First-principles data

The band of the bend of CH bonded to two C and N (mixed with the rock of CH3 bonded to C; C-C stretch of CH3 bonded to C; the lower in wavenumber of 2 such; 2 modes per cell) at the reacting site after the step SiH3(NiPr2) → SiH3* + NiPr2* on bare Mo(110) (1.1 nm² cell) was studied in r2SCAN+rVV10 (remark: not checked against measurements; the product may have lower forms), where its infrared intensity per cell for polarization perpendicular to the surface equals 0.1 km/mol.

The band of the symmetric N-H stretch of weakly hydrogen-bonded NH2 bonded to Al (6 modes per cell) at the reacting site before the step N-H* + MoO2Cl2 → N-MoO2Cl* + HCl on AlN(10-10) surface with each top-layer Al capped by one NH2 and each top-layer N by one H (0.9 nm² cell) was studied in r2SCAN+rVV10 (remark: not checked against measurements), where its infrared intensity per cell for polarization perpendicular to the surface equals 1.6 km/mol.

Within rev-vdW-DF2, the band of the bend of OH bonded to Ga and In (the higher in wavenumber of 2 such; one mode per cell) at the reacting site after the step O-ZrCl3* + H2O → O-ZrCl2(OH)* + HCl (earlier: ZrCl4 binds at O-H and loses Cl as HCl) on a-InGaZnO4 surface at a coverage of 6.9 OH/nm² (1.2 nm² cell) (remark: not checked against measurements; one small patch, and a learned potential made the glass; other bonds also changed, which the equation doesn't show; the product may have lower forms) is found to have an infrared intensity per cell for polarization perpendicular to the surface of 4.5 km/mol.

The band of the Mo-O stretch of O bonded to Mo (one mode per cell) at the reacting site after the step MoO2Cl2 → MoOCl2* + O* on bare Cu(111) (0.9 nm² cell) was studied in rev-vdW-DF2 (remark: not checked against measurements; the product may have lower forms), where its infrared intensity per cell for polarization perpendicular to the surface equals 21 km/mol.

Within r2SCAN+rVV10, the band of the Si-O stretch of OH bonded to Si (mixed with the motion of the slab's own bonds; 3 modes per cell) at the reacting site after the step Al-O-H* + HfCl4 → Al-O-HfCl3* + HCl (earlier: AlMe3 monomer binds at O-H and loses Me as CH4, then H2O replaces the grafted group's Me with OH, releasing CH4 (twice)) on (101) surface of α-cristobalite SiO2 with 4.9 Q³ silanols/nm² (1.6 nm² cell) (remark: not checked against measurements; the product may have lower forms) is found to have an infrared intensity per cell for polarization perpendicular to the surface of 120 km/mol.

The band of the C-C stretch of CH bonded to two C and Ru (mixed with the bend of CH bonded to two C and Ru; the higher in wavenumber of 2 such; 2 modes per cell) at the reacting site after the step N-H* + RuCp2 → N-Ru(C5H5)* + CpH on β-Si3N4(0001) with surface densities of 6.0 nm⁻² for NH2 and 6.0 nm⁻² for NH (1.5 nm² cell) was studied in HSE06-D3(BJ) (remark: not checked against measurements; the product may have lower forms), where its infrared intensity per cell for polarization perpendicular to the surface equals 1.1 km/mol.

The band of the Ru-C stretch of CH bonded to two C and Ru (mixed with the antisymmetric Hf-O stretch of O bonded to three Hf and Ru; symmetric Hf-O stretch of O bonded to two Hf and Ru; one mode per cell) at the reacting site after the step O-H* + RuCp2 → O-Ru(C5H5)* + CpH on hydroxylated monoclinic HfO2(-111), with 2.3 terminal OH and 2.3 bridging OH per nm² (1.3 nm² cell) was studied in rev-vdW-DF2 (remark: not checked against measurements; the product may have lower forms; less sure, as it couples to atoms that were held), where its infrared intensity per cell for polarization perpendicular to the surface equals 0.1 km/mol.

The band of the bend of CH bonded to two C and Ru (mixed with the C-C stretch of CH bonded to two C and Ru; the 4th highest in wavenumber of 6 such; 2 modes per cell) at the reacting site after the step RuCp2 → Ru(C5H5)* + C5H5* on bare Rh(111) (1.0 nm² cell) was studied in GGA-PBEsol (remark: not checked against measurements; the product may have lower forms), where its infrared intensity per cell for polarization perpendicular to the surface equals 0.1 km/mol.

Within GGA-PBEsol, the band of the Mo-F stretch of F bonded to Al and Mo (mixed with the Al-F stretch of F bonded to Al and Mo; the highest in wavenumber of 3 such; one mode per cell) at the reacting site after the step MoF6 → MoF5* + F* on clean Al(111) (1.1 nm² cell) (remark: not checked against measurements; the product may have lower forms) is found to have an infrared intensity per cell for polarization perpendicular to the surface of 0.0 km/mol.

The band of the bend of CH bonded to two C and Co (the 2nd highest in wavenumber of 6 such; one mode per cell) at the reacting site after the step CoCp(CO)2 → Co(C5H5)(CO)* + CO* on clean Ir(111) (1.0 nm² cell) was studied in rev-vdW-DF2 (remark: not checked against measurements; the product may have lower forms), where its infrared intensity per cell for polarization perpendicular to the surface equals 0.0 km/mol.

Within GGA-PBEsol, the band of the Al-O stretch of O bonded to two Al and Hf (one mode per cell) at the reacting site after the step HfCl4 → HfCl3* + Cl* on clean α-Al2O3(0001) surface (1.4 nm² cell) (remark: not checked against measurements; other bonds also changed, which the equation doesn't show; the product may have lower forms; less sure, as it couples to atoms that were held; rough, from few k-points) is found to have an IR band intensity per simulation cell (sum over both field directions parallel to the surface) of 690 km/mol.

The band of the antisymmetric deformation of CH3 bonded to N (mixed with the umbrella of CH3 bonded to N; 17 modes per cell) at the reacting site after the step Hf(NMe2)4 → Hf(NMe2)3* + NMe2* on GaN(10-10), clean surface (1.0 nm² cell) was studied in r2SCAN+rVV10 (remark: not checked against measurements; the product may have lower forms), where its infrared intensity per cell for polarization perpendicular to the surface equals 20 km/mol.

The band of the scissor of AsH2 bonded to Si (one mode per cell) at the reacting site after the step AsH3(g) → AsH2* + H* (at the two atoms of one dimer (bare Si and bare Si)) on clean Si0.5Ge0.5(001)-2×1 (2.5 nm² cell) was studied in GGA-PBEsol (remark: not checked against measurements; the product may have lower forms), where its infrared intensity per cell for polarization perpendicular to the surface equals 0.8 km/mol.

The band of the bend of CH bonded to two C and two W (mixed with the bend of CH bonded to two C and W; C-C stretch of CH bonded to two C and W; the 2nd highest in wavenumber of 5 such; one mode per cell) at the reacting site after the step RuCp2 → Ru(C5H5)* + C5H5* on bare W(110) (1.1 nm² cell) was studied in GGA-PBEsol (remark: not checked against measurements; the product may have lower forms), where its infrared intensity per cell for polarization perpendicular to the surface equals 0.3 km/mol.

Within GGA-PBEsol, the band of the antisymmetric C-H stretch of CH3 bonded to C (12 modes per cell) at the reacting site after the step Si-H* + Hf(NEt2)4 → Si-Hf(NEt2)3* + HNEt2 on H–Si(100)(2×1) with one Si–H bond per dimer atom (1.2 nm² cell) (remark: not checked against measurements; the product may have lower forms; rough, from few k-points) is found to have an IR band intensity per simulation cell (sum over both field directions parallel to the surface) of 220 km/mol.

The band of the C-H stretch of CH3 bonded to N (the highest in wavenumber of 3 such; 3 modes per cell) at the reacting site after the step Hf(NMe2)4 → Hf(NMe2)3* + NMe2* on bare p(2x2) Ge(100) slab with buckled Ge–Ge dimers (1.3 nm² cell) was studied in r2SCAN+rVV10 (remark: not checked against measurements; the product may have lower forms), where its infrared intensity per cell for polarization perpendicular to the surface equals 42 km/mol.